Crystal  Case  Theory  Remark  Vibrational frequency ν_min of Cl (lowest of 3 modes, fixed host) [1/cm]  Intermediate of the three vibrational eigenfrequencies of the Cl atom in a static host [1/cm]  ν_max of the three Cl modes (host fixed) [1/cm]
an extra Cl atom in amorphous W64B20N16  in one cell, at the most stable site, with nearby atoms W 2.45, W 2.49, W 2.66, W 2.73, N 2.77, N 2.81, N 2.81, N 2.82, W 2.93, W 3.09 Å away  r2SCAN  a most stable site has a host atom moved to another place, and a lower one may have been missed; a learned potential made the glass  190  268  306
an extra Cl atom in amorphous Ru72B28  in one cell, at the most stable site, with nearby atoms Ru 2.30, Ru 2.30, Ru 2.32, Ru 2.33, Ru 2.49, Ru 2.85 Å away  r2SCAN  a most stable site has a host atom moved to another place, and a lower one may have been missed; a learned potential made the glass  295  308  344